Simulation summary

At the HISS level, the C interstitial in Si (net spin 1 μB at charge +1 and 0 μB at charge 0) shows a mass-weighted displacement ΔQ between the charge states (+1/0) of 0.91 amu^½ Å and a largest displacement of an atom between the charge states (+1/0) of 0.08 Å.
At the optB88-vdW on rev-vdW-DF2 geometries level, an ordered monolayer of the phosphonic acid C8H19O3P (R-PO(OH)2 → RPO3H* + ½ H2, R = octyl) on clean titanium (0001) surface (3.85 molecules per nm², 2 per cell) (remark: this kind of calculation missed its lab check; r2SCAN+rVV10's magnetism here may be an artefact; such changes were mostly too negative; noisy by about 0.05 eV; a packing with broken molecules is lower, so the layer may not last; without spin, though the layer may be magnetic) shows a change in work function on coating of -2.05 eV.
At the r²SCAN+rVV10//rev-vdW-DF2 level, the reaction Mo(PhEt)2* → Mo(PhEt)* + PhEt* on Mo(110) precovered with 1.1 PhEt per nm² (1.75 nm² cell, PhEt: ethylbenzene) (remark: the same calculation in rev-vdW-DF2 missed its lab check on clean surfaces' barriers; only an estimate, as no saddle converged) shows an activation barrier from the adsorbed reactant of 0.90 eV.
According to optB86b-vdW on r²SCAN geometries, Ta migration by the vacancy mechanism in RuTi (space group Pm-3m) (starting from Ta on Ru's site and a vacancy of Ru, whose lowest pair has Ta moved to Ti's site) (remark: not checked against measurements; an upper bound; activation energies built on it missed their lab check) has a migration barrier (in all three dimensions) of 3.57 eV and a top of the highest hop in which the guest moves (above the lowest guest-vacancy pair) of 1.86 eV.
According to ωB97X-D3(BJ), gaseous Ga(NH2)F2 has a dipole moment of 3.28 D.
According to ωB97M-V/SMD//B3LYP-D4, Si-O bond breaking by acid hydrolysis (H3O⁺, aqueous) in the SiF3-OSiH3 cluster model of SiO2 (4 further explicit waters, etchant at 1 mol/L, associative path) (remark: this method missed its lab check; probably too high, as the hydronium must stay beside the bond) has a gas-phase electronic part of the Gibbs energy barrier at 25 °C of 28.7 kJ/mol, a continuum solvation part of the Gibbs energy barrier at 25 °C of -22.7 kJ/mol, a zero-point part of the Gibbs energy barrier at 25 °C of -3.7 kJ/mol, a thermal enthalpy part of the Gibbs energy barrier at 25 °C of -1.6 kJ/mol and an entropic (-TΔS) part of the Gibbs energy barrier at 25 °C of 55.1 kJ/mol.
At the ωB97M-V/C-PCM//B3LYP-D4 level, the In-As bond-breaking step in wet etching of InAs (modeled by the In(OH)2(H2O)-AsH2 cluster) by liquid water (2 further explicit waters, in pure water, hydrolysis) (remark: this method missed its lab check; the change with temperature is unreliable; the metal has fewer neighbors than in many solids, so may react far more easily than its film; the metal may hold too few waters; ωB97M-V's barriers on metals are below measured ones) shows a log10 of the Eyring rate per bond in s⁻¹ (80 °C, in pure water) of -5.5 and a log10 of the Eyring rate per bond in s⁻¹ (160 °C, in pure water) of -3.1.
According to r²SCAN+rVV10, PH3 adsorbed on AlN(0001) with OH on 3/4 of the top Al atoms and H2O on the remaining 1/4 (coverage 1.00 per nm², intact) (remark: the slab has an unscreened polarization field; the surface is metastable, as it has a lower form) has a deformation energy of the surface of 0.05 eV, a deformation energy of the adsorbate of 0.00 eV, an interaction energy of the deformed adsorbate and surface of -0.29 eV, a nonlocal dispersion term of the adsorption energy of -0.12 eV, a zero-point energy change on adsorption of 0.05 eV and a highest harmonic wavenumber of the adsorbate of 2431 cm-1.
According to r²SCAN on HSE06 geometries, interstitial Fe in zinc-blende GaAs (space group F-43m) (charge +2, spin 2, about C3v symmetry, nucleus: Ga with 4 As at 2.43 to 2.52 Å and 1 Fe at 3.00 Å, 3.0 Å from the atom with the most spin, mean of 3 alike) has a net spin on the atom (in its Voronoi cell) of -0.004 electrons.
At the BEEF-vdW on rev-vdW-DF2 geometries level, an ordered monolayer of the alcohol C18H38O (R-OH → RO* + H*, R = octadecyl, H* on a surface anion) on bare tetragonal SrTiO3(001), TiO2-ended (4.95 molecules per nm², 3 per cell) (remark: not checked against measurements; protons moved, so the layer isn't quite the equation's product) shows a reaction energy per molecule (from the uncoated surface and the gas, negative if favourable) of -2.26 eV.
According to ωB97X-D3(BJ), the gas-phase TS for protolytic formation of TiBr2I2 from TiBr3I and HI with release of HBr (singlet path) has a Ti-Br distance (breaking bond) of 2.57 Å, a Ti-Br Mayer bond order (breaking bond) of 0.73, a H-I distance (breaking bond) of 1.82 Å, a H-I Mayer bond order (breaking bond) of 0.54, a Ti-I distance (forming bond) of 2.80 Å and a Ti-I Mayer bond order (forming bond) of 0.71.
According to RPBE//rev-vdW-DF2, CoCl2(ads) on (Co,Si)-terminated CoSi(100) with I preadsorbed at 5.1 nm⁻² (1.17 nm² cell) (remark: the same calculation in rev-vdW-DF2 missed its lab check on clean surfaces; the layer rearranges into a higher form than its reference, and a lower one may exist; the search may have missed a lower arrangement of the layer) has an adsorption energy (negative if bound) of -0.23 eV and a change in adsorption energy from the clean surface (positive if weaker) of 2.38 eV.
At the HSE06 level, a vacancy of Sc in cubic Sc2O3 (space group Ia-3) (on the Sc site with 6 O neighbours at a mean 2.12 Å, net spin 1 μB at charge -2 and 0 μB at charge -3) (remark: one charge is never the lowest (negative U); the carrier changes its orbital on the way; from an extrapolated curve; such barriers missed their lab check, and real ones can be far lower) shows a classical capture barrier from the configuration-coordinate curves (hole capture at charge -3) of 0.03 eV.
At the B3LYP-D4/C-PCM level, aqueous-phase scission of the gallium–oxygen bond in Ga(OH)2(H2O)-OGa(OH)2(H2O) (a molecular model for Ga2O3) by H2SO4 (3 further explicit waters, etchant at 1 mol/L, its parts already together, a path on which the metal first binds the new group) (remark: this method missed its lab check; the metal has fewer neighbors than in many solids, so may react far more easily than its film; the metal may hold too few waters; ωB97M-V's barriers on metals are below measured ones; forms with a further bridge, which can be much lower, were left out) shows a Gibbs energy rise at 25 °C (between the two points that set ωB97M-V's barrier) of 49.7 kJ/mol.
At the PBEsol level, Al_W at the coincidence interface of tetragonal WSi2(110) with 3C-SiC(111) terminated by Si (one solute atom per 0.71 nm², matched at 4:9 surface cells, rotated by 0.2°, SiC strained by -1.7% and -2.5%) (remark: not checked against measurements; an idealized interface, with no sites tried inside the SiC) shows a segregation energy from a substitutional site in bulk WSi2 (negative if bound) (most stable site) of -1.84 eV.
According to DD-PBE0 on HSE06 geometries, a B–B defect pair (B_N–B_N) in hexagonal BN (at the measured lattice, charge +1, spin 1/2, about Cs symmetry, nucleus: B with 2 N at 1.44 to 1.45 Å and 1 B at 1.79 Å, 1.79 Å from the atom with the most spin, mean of 2 alike) has an isotropic ¹¹B hyperfine coupling a of -8.78 MHz, an axial ¹¹B hyperfine coupling b (A∥ = a + 2b) of 0.61 MHz, a quadrupole coupling eQVzz/h of ¹¹B of 3.57 MHz and a net spin on the atom (in its Voronoi cell) of 0.006 electrons.
At the r²SCAN on r²SCAN+rVV10 geometries level, an O atom (bonded to 2 H, and to Zr of the surface; donating an H bond to O) of intact adsorbed H2O on bare monoclinic ZrO2(-111) (coverage 0.75 per nm²) (remark: at best metastable, as a reacted form is lower) shows a Bader charge of O (ground state) of -1.33 e, a Bader charge of O (with the core hole, counting its charge) of -0.82 e and an adsorbate's gain of Bader electrons with the core hole (which overstates the charge transfer) of 0.24.
According to TASK on r²SCAN+rVV10 geometries, γ-InSe (R3m) with 3.12 % of the Se atoms substituted by P, i.e. 5.3×10²⁰ P per cm³ (bulk layered crystal, periodic array of neutral dopants, site beside 3 In (in its layer's lower half, along z), at the undoped r2SCAN+rVV10 lattice, site symmetry 3m, no spin-orbit coupling) (remark: not checked against measurements; another form is close in energy, and other methods may prefer it) has a shift on doping of the lowest level into which the valence band edge splits of -0.542 eV, a spectral weight of the lowest level into which the valence band edge splits of 9 %, a shift on doping of the second-lowest level into which the valence band edge splits of 0.139 eV and a spectral weight of the second-lowest level into which the valence band edge splits of 90 %.
According to r²SCAN ΔSCF on r²SCAN+rVV10 geometries, a surface Zn atom (bonded to F and 2 O, and to Cl of the adsorbate; 1.0 Å below the adsorbate-free surface's top heavy atom) beside reacted SiCl4 (split into Cl3Si (on O) and Cl (on Zn)) on fluorinated wurtzite ZnO(10-10) (F coverage 11.9 nm⁻²) (coverage 0.75 per nm²) (remark: its lab check passed, but had no case like this; the surface is metastable, as it has a lower form; other products may be lower) has a core-level Zn 2p3/2 binding-energy shift (relative to the substrate's own line) of 0.71 eV, an initial-state part of the Zn 2p3/2 shift (relative to the substrate's own line) of 0.21 eV and a final-state (screening) part of the Zn 2p3/2 shift (relative to the substrate's own line) of 0.50 eV.
According to r²SCAN+rVV10, a 3-atom In cluster on bare TiC(100) (lowest heaped or upright form) has a shortest In-In distance within the cluster of 2.98 Å, a shortest distance to a surface C atom of 2.24 Å, a net Bader charge on the cluster of 0.54 e, a net Hirshfeld spin moment on the cluster of 0.5 μB and an adhesion energy against the free cluster frozen in this shape (positive if bound) of 3.61 eV.
According to HSE06 (partly with r²SCAN force constants) + T-matrix and Boltzmann transport, a Ti substitutional on Ga in GaInO4Zn (space group R3m, rhombohedral) (ordered model, charge +1, no free-carrier scattering, 1e20 defects/cm³) (remark: the same calculation in r2SCAN missed its lab check on dopants that give free carriers; the defect's scattering is probably a little low; the real, disordered material conducts heat much less well) has a lattice thermal conductivity at 300 K (along c) of 17.4 W/(m K).
According to r²SCAN, C on N's site next to a vacancy of N in Si2N2O (space group Cmc21) (in its lowest form at each charge) (remark: the pair may not be bound; not checked against measurements) has a relaxation volume (charge -2, Fermi level at the valence band top) of 9.2 Å³, a relaxation volume (charge -2, Fermi level at the conduction band bottom) of -12.1 Å³, a slope of the formation energy with tensile biaxial strain in the (001) plane (charge -2, Fermi level at the valence band top) of 39 meV/% and a slope of the formation energy with tensile strain under uniaxial stress along [100] (charge -2, Fermi level at the valence band top) of -49 meV/%.
According to rev-vdW-DF2, an ordered monolayer of the carboxylic acid C9H18O2 (R-COOH → RCOO* + H*, R = octyl, H* on a surface anion) on bare TiO2(110) in the rutile structure (2.61 molecules per nm², 1 per cell) (remark: this kind of calculation missed its lab check; sensitive to the slab's thickness; such changes were mostly too negative) has a change in work function on coating (the step in the vacuum level, with no band bending) of -1.42 eV.
At the HSE06 on r²SCAN geometries level, a Ga atom (bonded to 5 O; 3.79 Å from the defect) at an O vacancy holding two H (charge +2; as one H on metal and a hydroxyl; the missing O was bonded to 1 In and 2 Ga; nearest metals Ga at 1.8 Å, In at 2.2 Å, Ga at 2.5 Å, Ga at 3.4 Å and Ga at 3.8 Å) in amorphous phase of In-Ga-Zn-O with 2:3:1 cation stoichiometry (remark: such values missed their lab check; a learned potential made the glass) shows a quadrupole coupling C_Q of ⁷¹Ga of 18.1 MHz.
At the PBE0-D3(BJ)//ωB97X-D3(BJ) level, the gas-phase protolysis SiH2ClNH2 + NH3 → SiH2(NH2)2 + HCl (remark: the same calculation in ωB97M-V missed its lab check on activation energies; the saddle lies below the separated products) shows an activation enthalpy at 298 K (from separated reactants, singlet path) of 27.0 kJ/mol.
At the optB88-vdW on rev-vdW-DF2 geometries level, an ordered monolayer of the thiol C12H26S (R-SH → RS* + H*, R = dodecyl, H* on a surface anion) on bare α-Al2O3(1-102) (remark: not checked against measurements; a small difference, which magnifies errors) shows a reaction energy per added molecule (on going from 2.74 to 4.11 per nm², negative if favourable) of -3.3 eV.
According to HSE06 on r²SCAN geometries, an O atom (bonded to 4 In; 3.28 Å from the defect) at an O vacancy (charge +2; the missing O was bonded to 2 In and 1 Zn; nearest metals Zn at 1.5 Å, In at 2.1 Å, Zn at 2.7 Å, In at 2.9 Å and Zn at 3.1 Å) in non-crystalline In-Zn oxide of metal composition In:Zn = 2:1 (remark: such values missed their lab check; a learned potential made the glass) has a quadrupole coupling C_Q of ¹⁷O of -2.02 MHz.
At the PBEsol on HSE06 geometries level, a H–Sc defect pair (H_i–Sc_Hf) in monoclinic HfO2 (charge +1, spin 1/2, about C1 symmetry, nucleus: Sc with 7 O at 2.10 to 2.27 Å and 1 H at 2.27 Å, part of the defect, 2.27 Å from the atom with the most spin) (remark: transition-metal guests' couplings missed their lab check) shows an isotropic ⁴⁵Sc hyperfine coupling a of -6.63 MHz and an axial ⁴⁵Sc hyperfine coupling b (A∥ = a + 2b) of 0.00 MHz.
According to HSE06, the B interstitial in AlSb (remark: a charge may not be stable; a lower state may be missing; a further charge may be stable; this method missed its lab check) has a lowest stable charge of -2 e.
According to harmonic transition-state theory on optB88-vdW//rev-vdW-DF2, the reaction RhCl(CO)2* → Rh(CO)2* + Cl* on Al/Rh-terminated RhAl(110) precovered with 11.9 H per nm² (1.01 nm² cell) (remark: the same calculation in rev-vdW-DF2 missed its lab check on clean surfaces' barriers; the barrier may be too high, as the path starts above the reactants' lowest state; the saddle has no imaginary mode on a rigid slab; may be too fast, as any rise to the separated fragments isn't counted) has a log10 of the forward rate constant in s⁻¹ (200 °C) of 6.3, a log10 of the forward rate constant in s⁻¹ (300 °C) of 7.6, a log10 of the forward rate constant in s⁻¹ (400 °C) of 8.4 and a log10 of the reaction probability per collision from the gas (300 °C, if the layer doesn't block it) of 0.0.
According to r²SCAN ΔSCF, the metal atom (of those within 4 Å) whose 1s level changes most at an O vacancy (charge +2) in non-crystalline In-Ga oxide of metal composition In:Ga = 1:2 (remark: not checked against measurements; a learned potential made the glass; without the cell's charged background, about 0.2 eV higher per unit of positive charge; some sites include a lasting rearrangement of the glass) has a core-level Ga 2p binding-energy shift (relative to its element's mean in the defect-free film, mean over 21 sites where that is Ga) of 0.43 eV, a core-level Ga 2p binding-energy shift (relative to its element's mean in the defect-free film, lowest of 21 sites where that is Ga) of -0.40 eV, a core-level Ga 2p binding-energy shift (relative to its element's mean in the defect-free film, highest of 21 sites where that is Ga) of 1.08 eV, a core-level Ga 2p binding-energy shift (relative to its element's mean in the defect-free film, mean over the 3 sites where it's bonded to 3 O) of 1.04 eV, a core-level Ga 2p binding-energy shift (relative to its element's mean in the defect-free film, mean over the 16 sites where it's bonded to 4 O) of 0.33 eV and a core-level In 3d binding-energy shift (relative to its element's mean in the defect-free film, mean over 16 sites where that is In) of 0.24 eV.
According to HSE06//r²SCAN+rVV10, the reaction O(surface) + 2 HBr(g) → 2 Br(surface) + H2O(g) on initially clean rutile GeO2(110) with 3.7 O atoms per nm² each replaced by 2 Br atoms (1.07 nm² cell) (remark: not checked against measurements; a rebuilt layer, which a real surface needn't reach; sensitive to the slab's thickness; this coverage is unstable against its neighbours, or a lower structure was missed) has a mean reaction energy (from zero up to this coverage) of -0.40 eV and a mean reaction energy (from 2.8 per nm² up to this coverage) of 0.43 eV.